PET-MAD-S 1.6 (machine-learned potential) run on Ti2Ru5Ir (Amm2, orthorhombic) finished: lowest optical phonon at the zone centre (negative if imaginary) = 90.09 cm⁻¹